First-principles data

[r2SCAN+rVV10] HfO₂ (polar orthorhombic, No. 29) doped with Ta on 3.12% of cation sites and N on 1.56% of anion sites, cell and ions relaxed to zero stress, single Hf₃₁TaO₆₃N SQS cell, single-domain state, 1 along the long axis, 3 along P measured from the fluorite phase: clamped-ion piezoelectric constant e33 = 0.62 C/m2, ion-relaxation contribution to e33 = -1.98 C/m2, clamped-ion elastic constant C33 = 458 GPa